Computed values

| formula | symmetry | case | functional | remark | result | experiment |
|---|---|---|---|---|---|---|
| tetragonal Pd3Co | I4/mmm | - | HSE06 | - | net moment 0.77 μB/atom | Pd3Co (phase not stated): saturation moment per atom = 0.84 μB |
| monoclinic BaSF | C2/m | point defect Cs_{Ba}, 1 in 8 | MACE-MPA-0+D3(BJ) (machine-learned potential) | - | substitution energy 2.71 eV | - |
| orthorhombic Cd5S2Te3 | Imm2 | neutral point defect v_{Cd} (next to 4 Te), 30-atom cell, from the pure elements | AM05 | doubtful: it includes the strain energy of another functional's geometry | defect formation energy 2.34 eV | - |
| Mg5VRh6 | Cmmm | (010) surface, 12.9 Å film | rev-vdW-DF2 | - | density of states within about 0.2 eV of the Fermi level 0.471 states/eV per atom | - |
| U2O2Te | I4/mmm | - | r2SCAN | doubtful | density of states within about 0.2 eV of the Fermi level 0.620 states/eV per atom; spin polarisation near the Fermi level 99.90 % | - |
| monoclinic VCsP2S7 | C2 | neutral point defect S_{P}, 33-atom cell | PBEsol | - | net spin moment of the cell 5 μB; largest spin moment on one atom 1.512 μB | - |
| CdInAsS | R3m | (11-20) surface, 8.5 Å film | HISS | doubtful: it includes the strain energy of another functional's geometry | surface energy 0.50 J/m2 | - |
| Ta3Nb5Pb | Imm2 | - | HSE06 | - | energy of formation 0.02 eV/atom | - |
| orthorhombic VCu3Se2Te2 | Cmm2 | point defect Bi_{Te}, 1 in 8 | LDA | doubtful: it includes the strain energy of another functional's geometry | substitution energy 1.59 eV | - |
| trigonal ZrHfSbAs | P-3m1 | neutral point defect Sb_{i}, 32-atom cell | r2SCAN | - | largest shift of a host atom 3.202 Å | - |
| YV2Al4 | I4/mmm | (101) surface, 8.2 Å film | r2SCAN | - | work function 4.58 eV | - |
| triclinic Sn4InNi2Y4 | P-1 | - | r²SCAN+rVV10 | - | density of states within about 0.4 eV of the Fermi level 0.434 states/eV per atom | - |
| CrB-type strontium monogermanide(001) surface | Cmcm | 10.3 Å film | PBEsol | - | surface energy 0.69 J/m2 | - |
| tetragonal RhLaSb2(101) surface | P4/nmm | 12.0 Å film | HSEsol | - | density of states within about 0.2 eV of the Fermi level 0.393 states/eV per atom | - |
| V3SiC | Cmcm | (110) surface, 8.6 Å film | r²SCAN+rVV10 | - | surface energy 3.35 J/m2 | - |
| monoclinic RuFe11Si2 | Pm | middle pair | PBEsol+DMFT | - | largest lasting moment of a d shell in the paramagnet 2.311 μB; largest instantaneous moment of a d shell 2.605 μB | - |
| orthorhombic Ir3Rh2CoSr3Ge6 | F222 | - | r2SCAN | - | mean distance from Co to its 4 nearest neighbours 2.378 Å | - |
| Pt3VS4Se4 | - | point defect Fe_{Pt} (next to 3 S and 3 Se) in a sheet, 1 in 9 | r2SCAN | doubtful | work function 5.50 eV | - |
| monoclinic WYN3(010) surface | C2/m | 5.3 Å film | r²SCAN+SOC | - | surface energy 1.62 J/m2 | - |
| orthorhombic GaAu6Mg5(001) surface | Immm | 13.9 Å film | PBEsol | - | surface energy 0.98 J/m2 | - |
| triclinic Nb5Ta3P8 | P1 | - | r2SCAN | - | calculated gap between filled and empty levels 0.000 eV | - |
| Ag2In | - | (001) film, about 12 Å thick ({0001} on the underlying hexagonal axes), with Sn for the outermost In | PBEsol | - | mean distance to the nearest neighbour 2.908 Å; height between the outermost atoms 9.937 Å; distance from a replaced site to the nearest atom of the rest of the film 2.951 Å | - |
| trigonal Cu2Ni3Ru(11-20) surface | P3m1 | 7.6 Å film | HSE06 | doubtful | work function 4.08 eV | - |
| monoclinic MoTa3As3P | Cm | - | PBEsol | - | lowest optical phonon at the zone centre (negative if imaginary) 106.7 cm⁻¹ | - |
| tetragonal Au3Hf2(001) surface | P4/nmm | 14.9 Å film | r2SCAN | - | mean distance to the nearest neighbour 2.843 Å; distance between the film's outermost nuclei 12.98 Å; shortest distance between two atoms 2.803 Å | - |
| BaNi4O8 | R-3m | - | r²SCAN+rVV10 | - | largest spin moment on one atom 1.636 μB | - |
| cubic IrCaP | P213 | point defect Au_{Ir}, 1 in 8 | LDA | - | density of states within about 0.4 eV of the Fermi level 0.302 states/eV per atom | - |
| Ba4SbI5 | C2/m | - | r2SCAN | - | energy of formation -2.03 eV/atom | - |
| monoclinic GaAlHgSe2 | C2/m | - | HSE06 | doubtful: it includes the strain energy of another functional's geometry | energy of mixing from HgGa2Se2 and HgAl2Se2 in the C2/m structure -13.23 meV/atom | - |
| orthorhombic HfAg2BaSe4(001) surface | I222 | 4.2 Å film | rMS-RPBEl | doubtful: it includes the strain energy of another functional's geometry | surface energy 0.10 J/m2 | - |
| La2Rh3GaSi4 | P-4m2 | neutral Si interstitial, 30-atom cell, from the pure elements | HSE06 | doubtful: it includes the strain energy of another functional's geometry | defect formation energy 1.22 eV | - |
| tetragonal ZnMgS2 | P-4m2 | neutral point defect v_{S}, under +1.5% of biaxial strain in the (001) plane, 32-atom cell, from the pure elements | HSE06 | doubtful: it includes the strain energy of another functional's geometry | defect formation energy 4.10 eV | - |